r2SCAN ΔSCF on r2SCAN+rVV10 geometries gives an F atom (bonded to Ta; F-Ta 1.87 Å) of intact adsorbed TaF5 on pristine RuAl (110) facet (coverage 1.00 per nm²) (remark: not checked against measurements) a F 1s core-electron binding energy (CEBE) shift vs. isolated TaF5 (F attached to Ta, 1.84 Å from the adjacent heavy atom), with the work function of the surface without adsorbate added of -3.96 eV, an initial-state part of the F 1s shift (relative to F bonded to Ta in gaseous TaF5, 1.84 Å from its heavy neighbour, after adding the adsorbate-free surface's work function) of -1.21 eV and a final-state (screening) part of the F 1s shift (relative to F bonded to Ta in gaseous TaF5, 1.84 Å from its heavy neighbour, after adding the adsorbate-free surface's work function) of -2.75 eV.

CCSD(T)//ωB97X-D3(BJ) predicts that the gas-phase dissociative ionization e⁻ + iPrOH → (CH3)2COH + H⁺ + 2 e⁻ (parent molecule: isopropanol) has a thermochemical reaction threshold ΔE(0 K) of 17.59 eV.

r2SCAN ΔSCF gives an In atom (with a share of the trapped electrons; neighbours O at 2.10, 2.15, 2.18, 2.47 and 2.50 Å; nearest metal Zn at 2.94 Å; 4.96 Å from the defect) at interstitial H (charge -1; as a hydroxyl; nearest metals Zn at 2.5 Å, Ga at 2.6 Å, In at 2.7 Å, Zn at 2.8 Å and Ga at 3.0 Å) in InGaZnO4 (amorphous, low density, 5.53 g/cm³) (remark: not checked against measurements; a learned potential made the glass; the structure isn't a minimum in HSE06; metals trap two of the electrons, and in HSE06 such forms are almost never as stable as charge +1; includes a lasting rearrangement of the glass; without the cell's charged background, about 0.2 eV higher per unit of positive charge) an In 3d chemical shift in binding energy, referenced to the average of all In sites in the defect-free film of -0.03 eV.

r2SCAN+rVV10//rev-vdW-DF2 gives Si(CH3)2(OC(CF3)(CHC(CF3)(O))) adsorbed on Ir(111) (remark: the same calculation in rev-vdW-DF2 missed its lab check) an E_f vs. CH4(g), SiH4(g), H2O(g), HF(g) and H2(g) of 6.85 eV.

HSE06 ΔSCF on r2SCAN+rVV10 geometries gives a surface Si atom (bonded to 3 N, and to C of the adsorbate; 0.2 Å below the adsorbate-free surface's top heavy atom; one of 2 alike) beside reacted AlMe2Cl (split into Al (on N), 2 × CH3 (on Si) and Cl (on Si)) on clean β-Si3N4(0001) surface (coverage 0.67 per nm²) (remark: its lab check passed, but had no case like this; the surface is metastable, as it has a lower form; other products may be lower) a Si 2p3/2 core-level binding energy (CLBE, from the surface's pre-adsorption vacuum level, aligned to one measured peak) of 106.97 eV and a Si 2p3/2 binding energy shift relative to the substrate peak of 0.16 eV.

ωB97M-V//r2SCAN+rVV10 predicts that the reaction PH3(g) + CH3* → PH2* + CH4(g) (exchange with a surface group; the molecule's H atom bonds to the surface group's C atom, and the rest of the molecule stays on the surface) at a surface Ga atom on otherwise bare GaAs(110) (a neighbouring As bears H, 1.35 nm² cell) (remark: not checked against measurements) has an Ea (relative to the adsorbed state) of 1.43 eV, an apparent barrier referenced to separated reactants of 0.56 eV and a reverse reaction barrier relative to the adsorbed product state of 1.49 eV.

r2SCAN meta-GGA gives N on O's site in amorphous In-Zn oxide (In:Zn = 1:3) (charge 0, with N bonded to Zn at 1.99 Å, Zn at 1.99 Å, Zn at 2.00 Å, In at 2.19 Å) (remark: a learned potential made the glass) an AIM charge q(N) of that atom of -1.26 e.

HSE06-D3(BJ)//r2SCAN+rVV10 gives the reaction O-H* + Ru(EtCp)(dmpd) → O-Ru(dmpd)* + EtCpH (Ru(EtCp)(dmpd) = (2,4-dimethylpentadienyl)(ethylcyclopentadienyl)ruthenium) on amorphous HfO2 with 6.7 OH per nm² (1.19 nm² cell) (remark: not checked against measurements; one patch of a glass that a learned potential made) an energy of the adsorbed products relative to the separated reactants of 0.06 eV, a reaction energy including product desorption, relative to the separated reactants of 0.65 eV and a reaction energy for desorption of the gaseous product of 0.60 eV.

RPBE//rev-vdW-DF2 gives the fragmentation of a C6 chain adsorbed on Rh(111) into surface-bound CCCCC and an adsorbed carbon monomer (chain-C6: a chain of bare carbon atoms) (remark: not checked against measurements) a surface reaction energy ΔE, each adsorbate in its own cell of -0.08 eV.

RPBE-D3//r2SCAN+rVV10 predicts that Ti(OiPr)4 adsorbed on bare monoclinic ZrO2(-111) (coverage 0.56 per nm², intact) (remark: not checked against measurements; at best metastable, as a reacted form is lower in r2SCAN+rVV10) has an adsorption energy (negative if bound) of -2.89 eV.

HSE06 on r2SCAN+rVV10 geometries predicts that Sr substituting for Ba at the 180° domain wall on (100) in tetragonal BaTiO3 (with a and b clamped to SrTiO3, charge 0, defect at (0, 0, 0) of the non-polar parent's cell, one defect per 65 Å² of wall, wall moving held flat) (remark: not checked against measurements; may not be converged with the cell's length) has an energy barrier for the domain wall to step through the defect in the easier direction of 0.389 eV, an Eb (wall step through the defect, harder direction) of 0.429 eV, an overall barrier to wall passage through the defect, lower-barrier direction of 0.432 eV, an Ea for domain-wall motion past the defect (overall, hard direction) of 0.432 eV and a DW migration barrier, defect-free, same wall area of 0.413 eV.

PBE0-D3(BJ)/SMD//B3LYP-D4 gives aqueous Mo-O scission with F⁻ as the etching species (MoO2(OH)-OMoO2OH cluster for MoO3) (3 further explicit waters, etchant at 1 mol/L, a path on which the metal first binds the new group) (remark: this method missed its lab check; the change with temperature is unreliable; the vibrations don't confirm a saddle; the metal has fewer neighbors than in many solids, so may react far more easily than its film; the metal may hold too few waters; ωB97M-V's barriers on metals are below measured ones; forms with a further bridge, which can be much lower, were left out) a log10 of the per-bond transition state theory rate in s⁻¹ at 80 °C in 1 M etchant of 8.8.

ωB97M-V//ωB97X-D3(BJ) gives the fragmentation of gas-phase Ru(CO)4(PF3)⁺ to PF3⁺ and neutral Ru(CO)4 (remark: not checked against measurements) a fragmentation energy at 0 K of 5.41 eV.

optB88-vdW//rev-vdW-DF2 gives an adlayer of atomic O on Co/Si-terminated CoSi2(110) (1.21 nm² cell) (remark: not checked against measurements; the surface itself rearranges; at best metastable in rev-vdW-DF2; lies above a mixture of thinner and denser layers in rev-vdW-DF2; the program warned about an electronic state; may be far too high, as forms that rebuild the surface were set aside) an E_f per adsorbate at 18.1 nm⁻² (average, referenced to O2(g)) of -3.36 eV.

B2GP-PLYP-D3(BJ)//ωB97X-D3(BJ) predicts that H⁻ formation from gaseous RuH2(PF3)3 by electron-induced ion-pair dissociation, leaving RuH(PF3)3⁺ (remark: not checked against measurements) has a thermochemical reaction threshold ΔE(0 K) of 9.83 eV.

transition-state theory on rev-vdW-DF2//r2SCAN+rVV10 predicts that the reaction MoO2Cl2 → MoO2Cl* + Cl* at a full inhibitor layer of acetylacetone (enol) (bound by Hacac → C5H7O2* + ½ H2; 3.4 per nm²), less one molecule per cell, on TiN(100) (clean surface) (1.78 nm² cell, gas at 10 Pa) (remark: not checked against measurements; from a constrained structure, not a true saddle; its electronic state is in doubt; the adsorbed precursor is ionized, so this holds only at about one per cell; the rate leaves out the wait in a deeper state, so may be far too fast; the top may be a constrained point on the way into the layer; with estimated vibrations) has an Arrhenius activation energy for reaction from the adsorbed state (400 °C) of 0.29 eV and a log10 k_fwd (k_fwd in s⁻¹, adsorbed reactant) at 400 °C of 10.0.

PBE0-D3(BJ)//ωB97X-D3(BJ) gives the reactant complex of the gas-phase ligand exchange Cu(dmap)2 + SiH2Cl2 → Cu(dmap)Cl + SiH2ClOCH(CH2N(CH3)2)(CH3) (doublet; dmap: 1-dimethylamino-2-propoxide) (remark: not checked against measurements) a H_rel (298 K, separated reactants as zero) of -67.1 kJ mol⁻¹.

RPBE on rescaled rev-vdW-DF2 geometries predicts that C substituting for one Al atom at a depth of 4.3 Å in Al/Rh-terminated RhAl(110) (C relaxes off the site) (remark: the same calculation in rev-vdW-DF2 missed its lab check on pure metals) has a ΔE_sub for C replacing Al, with μ(C) = E(CH4, gas) − 2 E(H2, gas) and μ(Al) = E(solid Al) per atom of 6.54 eV.

ωB97M-V//ωB97X-D3(BJ) predicts that gaseous RuOCl (name: chlorooxoruthenium) (remark: not checked against measurements; a ground state's spin is unsure) has an adiabatic ionization potential of 9.03 eV, a vertical electron affinity of 2.11 eV and an adiabatic electron affinity (AEA) of 2.51 eV.

rev-vdW-DF2//r2SCAN+rVV10 predicts that the reaction BH3(g) → BH2* + H* (dissociative adsorption; BH2 goes to the Ge atom and H to the Sn atom) at neighbouring atoms of two dimers in one row (bare Ge and bare Sn) on 2×1 reconstruction of the clean Ge(001) surface (2.56 nm² cell) (remark: r2SCAN+rVV10 missed its lab check on barriers; a higher saddle may lie on the way) has an Ea (relative to the adsorbed state) of 0.99 eV, an apparent barrier referenced to separated reactants of -0.20 eV and a reverse activation energy of 0.30 eV.

DFT (PBEsol) predicts that diffusion of copper-site tungsten via copper vacancies in fcc copper (path: the lowest for long-range travel) (remark: a rival form or path lies close; this method missed its lab check) has an energy barrier to migration with the cell volume changed hydrostatically by -1.5% of 1.129 eV, an energy barrier to migration with the cell volume changed hydrostatically by +1.5% of 1.164 eV, an activation energy for migration in the most favorable orientation, (111) biaxial strain of -2% of 1.040 eV, an activation energy for migration in the most favorable orientation, (111) biaxial strain of +2% of 1.089 eV, a minimum hopping barrier among orientations at ε = -1% under uniaxial stress σ ∥ [100] of 1.101 eV and a minimum hopping barrier among orientations at ε = +1% under uniaxial stress σ ∥ [100] of 1.069 eV.

scalar-relativistic ωB97M-V gives an isolated neutral Ca–Br atom pair (lowest electronic state found, head-on collision, by centre-of-mass energy) (remark: not checked against measurements) a distance of closest approach at 1 eV of 1.914 Å, a distance of closest approach at 3 eV of 1.831 Å, a distance of closest approach at 10 eV of 1.644 Å, a distance of closest approach at 30 eV of 1.386 Å, a distance of closest approach at 100 eV of 1.063 Å and a distance of closest approach at 300 eV of 0.794 Å.

HSE06 hybrid DFT gives a substitutional copper impurity at the indium site in bixbyite indium sesquioxide (charge -1, spin 1/2, on the In site with 6 O at a mean 2.19 Å, about C2 symmetry, nucleus: Cu with 4 O at 1.99 to 2.17 Å, part of the defect and with the most spin) (remark: transition-metal guests' couplings missed their lab check; the orbital term is left out, and may be large) a dipolar ⁶³Cu hyperfine coupling A_dip (A∥ = A_iso + 2A_dip) of -292 MHz.

DD-PBE0 on HSE06 geometries predicts that the boron–nitrogen complex (B_Si–N_Si) in diamond cubic elemental silicon (charge -1, spin 1/2, about C3v symmetry, nucleus: Si with 4 Si at 2.36 Å, 5.59 Å from the atom with the most spin, mean of 3 alike) (remark: sensitive to the k-mesh; the isotropic part lacks core polarization) has an isotropic part of the ²⁹Si hyperfine tensor of -27.0 MHz and a b(²⁹Si) (A∥ = a + 2b) of -1.35 MHz.